DFT results

[r2SCAN+rVV10] anatase TiO2 with 1 Al for Ti and 1 F for O in 16 formula units, lowest arrangement found, stress-free, space group Pm (remark: not checked against measurements): effective number of neighbours coordinating aluminum = 6, Δr_max(Al) from the ideal site = 0.03 angstrom, Δr_max(O) from the ideal site = 0.10 angstrom, Δr_max(F) from the ideal site = 0.15 angstrom
[LAK on r2SCAN geometries] melt-quenched amorphous InGaZnO4 (quench rate 270 K/ps), O atom (bonded to 2 In, 1 Ga and 1 Zn; 3.51 Å from the defect) at an O vacancy holding one H (charge +1; as H on metal; the missing O was bonded to 1 In, 1 Ga and 1 Zn; nearest metals Ga at 1.8 Å, Zn at 1.9 Å, In at 2.2 Å, Zn at 3.2 Å and Ga at 3.2 Å) (remark: such values missed their lab check; a learned potential made the glass): ¹⁷O C_Q = -1.24 MHz